[r²SCAN] rhombohedral In₂N₃Ta₂Ti₂ (R-3m, No. 166): formation energy from the elements = -1.11 eV per atom
[r²SCAN] orthorhombic AlN₃Sc₄ (Pmmn, No. 59), neutral missing aluminum atom (v_Al): change in total cell magnetization due to one vacancy = 0.44 μB
[a fit to the RPA's screening (on r²SCAN's bands)] palmierite-type O₈Sr₃V₂: range-separation parameter = 1.41 Å⁻¹
[r²SCAN+rVV10] Tb2NBr3 (C2/m): shear modulus = 18 GPa, elastic modulus = 44 GPa